Simulation summary

- Si dangling bond with one Ge and two O back-bonds close to the interface between a SiO₂ overlayer and Ge(001), d = 1.1 Å into a-SiO₂ from interface 2, E_F − E_V(Ge) = 0, H₂-molecule chemical potential: HSE (remark: one site in one model; not checked against measurements) formation energy from the H-passivated site (charge +1) 0.28 eV, formation energy from the H-passivated site (charge -1) 2.43 eV